Calculated properties

Task: estimate the SOGGA result for magnesium copper tin sulfide (MgCu<sub>2</sub>SnS<sub>4</sub>) in P-42m, no. 111.
Answer: heat of formation -0.59 eV atom⁻¹

Task: estimate the GGA-PBEsol result for strontium nickel silicide (Sr<sub>2</sub>Ni<sub>4</sub>Si<sub>3</sub>) in I-4m2, no. 119.
Answer: heat of formation -0.36 eV atom⁻¹

Q: What does GGA-PBEsol give for potassium niobium nitride (KNbN<sub>2</sub>) in Fd-3m, no. 227 (remark: doubtful: two programs disagree under PBEsol)?
A: The heat of formation is -0.77 eV atom⁻¹.

Task: estimate the r²SCAN result for lanthanum nickel nitride (La<sub>3</sub>Ni<sub>2</sub>N<sub>6</sub>) in I4/mmm, no. 139 (remark: not the ground state; doubtful).
Answer: heat of formation -0.38 eV atom⁻¹

Q: What does r²SCAN give for Cs2Ca2H2Cl3F in Cmme?
A: The heat of formation is -2.08 eV atom⁻¹.

Task: estimate the r²SCAN result for Cs3KAg2Sb2 in Pm.
Answer: heat of formation -0.50 eV atom⁻¹

Task: estimate the GGA-PBEsol result for TaK<sub>2</sub>SBr<sub>5</sub> in I4mm, no. 107.
Answer: heat of formation -1.40 eV atom⁻¹

Q: What does PET-OMat-S (machine-learned potential) give for Ni<sub>5</sub>Au<sub>3</sub>In<sub>4</sub> intermetallic in P3m1, no. 156?
A: The heat of formation is -0.03 eV atom⁻¹.

Task: estimate the PET-OMAD-S (machine-learned potential) result for Cd4HgZnSe6 in P3m1.
Answer: heat of formation -0.51 eV atom⁻¹

Q: What does GGA-PBEsol give for chromium iron gallium nitride (Cr<sub>2</sub>FeGaN) in P4/mmm, no. 123?
A: The heat of formation is -0.35 eV atom⁻¹.

Q: What does PET-OMat-S (machine-learned potential) give for CeNiPb intermetallic in P6<sub>3</sub>/mmc, no. 194?
A: The heat of formation is -0.32 eV atom⁻¹.

Q: What does HSE give for In<sub>6</sub>AgZnAu<sub>4</sub>Y<sub>4</sub>Cd<sub>2</sub> in Imm2, no. 44?
A: The heat of formation is -0.54 eV atom⁻¹.